Computed values

* Mo3B2 (space group P4/mbm): r²SCAN+D3(BJ)+SOC ΔHf -0.42 eV/atom
* AgZn2AlSeS3 (space group Cm): GGA-PBEsol CBM effective mass 0.17 m_0